interstitial H in non-crystalline In-Zn oxide of metal ratio In:Zn = 1:5, averaged over sites
functional: r²SCAN
remark: a learned potential made the glass; not checked against measurements; the RPA puts such levels lower in energy
E_CBM − ε(+1/-1) (hydride only for q = -1): -1.14 eV

Ge(100)-2×1 with the dangling bond of every dimer atom saturated by one H, etch step (*Ge)2(*GeH)GeH + HCl(g) → (*Ge)2(*GeH)GeCl + H2(g) (HCl replacing H), cell area 1.28 nm²
functional: r2SCAN+rVV10
remark: this method missed its lab check on barriers
E_a (from the adsorbed state): 1.14 eV
TS energy relative to isolated reactants: 0.93 eV
E_a,rev (from adsorbed products): 1.67 eV
overall E_a (max. rise from any state to a later one, incl. desorption): 1.14 eV

(B + Ta)-doped rutile TiO₂ (8-f.u. cell, Ti sites substituted with 1 B and 1 Ta), minimum-energy configuration among those examined, no residual stress, sp. gr. P1, rutile parent-cell axes (a ≤ b)
functional: r2SCAN+rVV10
remark: not checked against measurements; undoped rutile TiO2 comes out much too soft; includes local shifts around the defects
avg. Ti polar shift ∥ a: 0.009 Å
average polar shift of Ti in the b direction: 0.023 Å
mean polar off-centring of titanium along the c axis: 0.051 Å

Si(100)-(2×1), with one H on each dimer atom, band of the rock of CH3 bonded to Si (mixed with the antisymmetric Si-C stretch of CH3 bonded to Si; the 2nd highest in wavenumber of 3 such; 2 modes per cell) at the reacting site after the step Si-H* + SiMe3Cl → Si-SiMe3* + HCl, 1.2 nm² cell
functional: r2SCAN+rVV10
remark: the product may have lower forms
contribution of the assigned motion to the band: 57 %

elementary step CH₃NC(CH₂)NCH* + * → CH₃NCCH₂* + HCN* on Ru(10-11)
functional: r2SCAN+rVV10//rev-vdW-DF2
remark: the same calculation in rev-vdW-DF2 missed its lab check
activation energy (E_a) relative to the adsorbed reactant state: 0.63 eV

aluminum (111) surface, bare before adsorption, with 14.5 × 10¹⁴ Br atoms/cm² adsorbed, reaction HBr(g) → Br(surface) + 1/2 H2(g), 0.83 nm² supercell
functional: RPBE//r2SCAN+rVV10
remark: r2SCAN+rVV10 missed its lab check; a rebuilt layer, which a real surface needn't reach
integral reaction energy at this coverage, averaged from zero coverage: -0.82 eV

low-density a-InGaZnO₄ model with ρ = 5.53 g·cm⁻³, O atom (bonded to 1 In, 1 Ga and 2 Zn; 3.83 Å from the defect) at an O vacancy holding one H (charge -1; as H on metal; the missing O was bonded to 3 In and 1 Zn; nearest metals In at 1.7 Å, Zn at 2.0 Å, In at 2.5 Å, In at 2.7 Å and In at 2.8 Å)
functional: r²SCAN
remark: not checked against measurements; a learned potential made the glass; it may ionize in a larger cell; metals trap two of the electrons, and in HSE06 such forms are almost never as stable as charge +1; without the cell's charged background, about 0.2 eV higher per unit of positive charge; with the core hole its sign may differ
O 1s binding energy shift in the initial-state approximation, relative to the O mean in the pristine film: 0.36 eV
initial-state ΔBE(O 1s) vs. the same atom without the defect: -0.21 eV

excess Bi atom in non-crystalline W₂N, inserted into the largest voids, then relaxed, average over sites
functional: r²SCAN
remark: a learned potential made the glass
net Bader charge on Bi at the saddle point of the lowest-barrier jump: 0.00 e
atoms-in-molecules (AIM) volume of Bi at the saddle of the easiest diffusion jump: 22.8 Å^3
local magnetic moment of Bi at the transition state of the lowest-barrier jump: 0.0 μ_B
distance from Bi to its nearest atom at the easiest hop's saddle: 2.63 Å

BF3 adsorbed on bare β-Ga2O3(010), coverage 0.73 per nm², intact
functional: r2SCAN+rVV10
remark: the surface is metastable, as it has a lower form
adsorbate charge state from Bader charge analysis (net charge, electron gain negative): 0.02 e
E_vac(after adsorption) − E_vac(before adsorption): 0.28 eV

aqueous complexation reaction [Y(H₂O)₈]3+ + NH₂OH = [Y(NH₂OH)(H₂O)₇]3+ + H₂O, ligand, in any protonation state: hydroxylamine
functional: PBE0-D3(BJ)/SMD//B3LYP-D4 with 12 explicit outer waters
remark: the same calculation in ωB97M-V/SMD missed its lab check; the method's mean absolute error on like measurements is 2.2 log units
log stability constant (log₁₀ K) at 25 °C: 4.6

dissociation of adsorbed SiH₃N(C(CH₃)(NCH(CH₃)₂))(CH(CH₃)₂) into adsorbed iPr-amd and adsorbed SiH₃ on Co/Si-terminated CoSi(100), iPr-amd: N,N'-diisopropylacetamidinate
functional: rev-vdW-DF2
remark: a lower path, on which other bonds change too, may exist; it probably has a faster way to split
transition-state N–Si bond length for the bond being broken: 2.77 Å
rigid-slab imaginary frequency at the first-order saddle point, given as a positive number: 88 cm⁻¹
Bader charge on the adsorbate in the transition state (net): -0.63 e
ΔZPE‡ (forward): -0.11 eV

monoclinic zirconium dioxide in P2₁/c, no. 14, C at an interstitial site, charge -1, spin 1/2, about C1 symmetry, nucleus: Zr with 7 O at 2.05 to 2.34 Å and 1 C at 2.47 Å, 2.47 Å from the atom with the most spin
functional: PBEsol on HSE06 geometries
remark: this charge is never the stable one; the isotropic part is numerically unsure by about 3 MHz; the isotropic part lacks core polarization
⁹¹Zr Fermi contact term A_iso: 10.1 MHz

SiCl₂OH* → SiClOH* + Cl* on the Si-terminated Mo₃Si(110) surface
functional: harmonic transition-state theory on rev-vdW-DF2
remark: this method missed its lab check on barriers
lg(k_fwd/s⁻¹) at 200 °C: 9.2
lg(k_fwd/s⁻¹) at 300 °C: 9.7
lg(k_fwd/s⁻¹) at 400 °C: 10.1
base-10 logarithm of the per-site reverse rate constant in s⁻¹ at 300 °C and unit coverages: 11.4

silyl-transfer reaction InF₃ + Si₂H₆ → In(SiH₃)F₂ + SiH₃F in the gas phase
functional: ωB97M-V//ωB97X-D3(BJ)
remark: not checked against measurements
enthalpic barrier at 298 K from infinitely separated reactants along the singlet reaction path: 11.1 kJ mol⁻¹

4H-SiC in P63mc, vacancy of Si next to interstitial F, 4H polytype, charge 0, spin 3/2, on the hexagonal site of Si, about Cs symmetry, nucleus: C with 3 Si at 1.83 to 1.84 Å, with the most spin, mean of 3 alike
functional: HSE
remark: a state with opposed spins is lower; not HSE06's ground state
smallest-magnitude principal component of the carbon-13 HFC tensor: 12.5 MHz
intermediate-magnitude principal value of the ¹³C hyperfine tensor: 12.7 MHz
principal ¹³C hyperfine coupling constant of largest magnitude: 79.2 MHz
core spin-polarisation contribution to the ¹³C Fermi contact term: -25.4 MHz

CH₂NH* dissociation to CH₂* + NH* on Al₃Ta(110)-Al
functional: optB88-vdW//rev-vdW-DF2
remark: the same calculation in rev-vdW-DF2 missed its lab check
activation energy (E_a) relative to the adsorbed reactant state: 0.85 eV
transition-state energy relative to the gas-phase reactant: -0.73 eV

the gas-phase ion-pair formation e⁻ + BH3(PH3) → BH2(PH3)⁺ + H⁻ + e⁻
functional: PBE0-D3(BJ)//ωB97X-D3(BJ)
remark: not checked against measurements
thermochemical threshold at 0 K: 10.01 eV

initially bare wurtzite ZnO(10-10), after replacing 4.5 O per nm² by 2 Br each, 1.34 nm² cell
functional: RPBE//r2SCAN+rVV10
remark: a rebuilt layer, which a real surface needn't reach
vacuum level offset between the modified and unmodified surfaces (modified minus unmodified), referenced to the bulk-like region of the slab: 0.67 eV

bare NiSi(010), in the setting Pnma, whose b is the shortest axis, Si atom (in SiH2; bonded to 2 H, and to 2 Si of the surface) of reacted SiH2I2 (split into SiH2 (on Ni and Si), I (on Ni) and I (on Si)), coverage 0.89 per nm²
functional: RPBE ΔSCF on r2SCAN+rVV10 geometries
remark: its lab check passed, but had no case like this; the thin slab distorts; the surface is metastable, as it has a lower form; other products may be lower
binding energy E_b of the silicon 2p3/2 level with respect to the Fermi energy after calibration to one experimental line: 99.63 eV
XPS chemical shift of Si 2p3/2 from the substrate component: -0.04 eV

gas-phase reaction Ge(NMe2)3(OiPr) → Ge(NMe2)3 + OiPr
functional: a collision-limit estimate on PBE0-D3(BJ)
remark: not checked against measurements
log10 of an upper bound on the high-pressure rate constant in s⁻¹ at 200 °C: -19.5
log10 of an upper bound on the high-pressure rate constant in s⁻¹ at 300 °C: -12.5
log10 of an upper bound on the high-pressure rate constant in s⁻¹ at 400 °C: -7.7

diamond (carbon), H at an interstitial site, charge -1, D3d symmetry, local vibrational mode: the 2nd highest of 2, a bend or wag of H across its bonds to C and C, 2-fold degenerate
functional: RPBE at r2SCAN's lattice
vibrational frequency in the harmonic approximation: 1453 cm⁻¹

gas-phase reaction CoCl2(NH3) → CoCl2 + NH3
functional: ωB97M(2)//PBE0-D3(BJ)
remark: this method missed its lab check
bond strength as the dissociation enthalpy at T = 298 K: 102.8 kJ mol⁻¹

P substituting for Si at the Σ5 (310)[001] symmetric tilt grain boundary in fluorite CoSi2, with 1.12 solute atoms per square nanometre
functional: LAK + Landauer transport
remark: the same calculation in r2SCAN missed its lab check on pure metals' clean boundaries; a lower structure may exist; may not be converged
solute-induced increase in specific grain boundary resistance: 0.12 fΩ m²
ASR (area-specific resistance): 2.59 fΩ m²
average electron reflection coefficient: 67.1 %
Landauer conductance per unit area: 0.2590 ×10¹⁵ S/m²

ZrO₂ (polar orthorhombic Pca2₁) doped with Er on 6.25% of the cation sublattice and charge-balanced by vacancies on 1.56% of O sites, single-domain (001) epitaxial film at -2% in-plane biaxial strain, single Zr₃₀Er₂O₆₃ SQS, 1 ∥ long axis, 3 ∥ polarization defined relative to the fluorite phase
functional: r²SCAN
remark: not checked against measurements; functionals disagree widely
e33: -0.65 C/m2

pristine TiN(100), reaction MoCl5 → MoCl5* (between the inhibitors) at a full inhibitor layer of benzotriazole (bound by benzotriazole → C6H4N3* + ½ H2; 5.0 per nm²), less one molecule per cell,, surface cell area 1.78 nm²
functional: rev-vdW-DF2//r2SCAN+rVV10
remark: not checked against measurements
energy of the adsorbed products relative to the separated reactants: -0.80 eV

cubic tantalum carbide in Fm-3m, no. 225, vacancy-mediated Ru diffusion, substitutional on the C site, paired with V_C
functional: RPBE on r2SCAN geometries
remark: not checked against measurements
E_b(solute–vacancy), with E_b > 0 for attraction: 0.13 eV

bct indium, (110) single crystal, transport along [1-11], fully diffuse surface scattering (p = 0)
functional: r2SCAN + a Boltzmann size-effect model
film resistivity ρ at t = 5 nm, T = 295 K: 18.2 μΩ-cm
film resistivity ρ at t = 10 nm, T = 295 K: 14.1 μΩ-cm
film resistivity ρ at t = 20 nm, T = 295 K: 11.9 μΩ-cm

−1.5% biaxially strained Si(001)-2×1 with H termination, neutral Sb atom on Si's site, cell area 2.29 nm²
functional: r2SCAN+rVV10
mean length of the Sb atom's bonds to the host (in the second atomic layer): 2.58 Å
mean length of the Sb atom's bonds to the host (in the top atomic layer, without that site's H): 2.62 Å

clean Cu(111) single-crystal surface, ordered monolayer of the alkyne C6H10 (R-C≡CH → RCC* + ½ H2, R = butyl), grafting density 5.21 molecules/nm², 2 per simulation cell
functional: r2SCAN+rVV10 on rev-vdW-DF2 geometries
remark: this kind of calculation missed its lab check; such changes were mostly too negative
overlayer-induced change in work function ΔW: -2.10 eV

a-MoO₃ with 4.1 OH/nm² (Mo native oxide model), reaction O-H* + Ru(tmm)(CO)3 → O-Ru(CO)3(tmm·H)* (Ru(tmm)(CO)3 = tricarbonyl(trimethylenemethane)ruthenium) at a full inhibitor layer of (dimethylamino)trimethylsilane (bound by SiMe3(NMe2) + H* → SiC3H9* + C2H7N; 2.7 per nm²), less one molecule per cell,, surface cell area 1.46 nm²
functional: rev-vdW-DF2//r2SCAN+rVV10
remark: not checked against measurements; from a constrained structure, not a true saddle; one patch of a glass that a learned potential made
E_TS relative to the separated reactants: 0.04 eV
transition-state destabilization by the inhibitor (positive if raised), inhibited minus uninhibited surface at their respective best sites: -0.14 eV

Ce-doped polar orthorhombic Hf₀.₅Zr₀.₅O₂ (Pca2₁) with Ce on 6.25% of cation sites, at zero stress, single quasirandom Hf₁₅Zr₁₅Ce₂O₆₄ supercell without domain walls, tensor axes: 1 long axis, 3 along P (P = 0 in fluorite)
functional: GGA-PBEsol
remark: not checked against measurements
piezoelectric strain constant d33: -2.6 pm/V
piezoelectric strain constant d31: -2.2 pm/V
piezoelectric strain constant d32: -2.4 pm/V
piezoelectric strain constant d15: -2.4 pm/V
piezoelectric strain constant d24: 8.7 pm/V
d33,f (clamped film, along c): -4.15 pm/V

Hf₀.₅Zr₀.₅O₂ (polar orthorhombic Pca2₁) doped with Bi on 12.5% of the cation sublattice and charge-balanced by vacancies on 3.12% of O sites, cell relaxed to zero stress, single Hf₁₄Zr₁₄Bi₄O₆₂ SQS, all units switched together through Pbcm, oxygen penetrating the cation planes
functional: HSE06 on r2SCAN+rVV10 geometries
calculated bandgap energy (at the transition state): 3.58 eV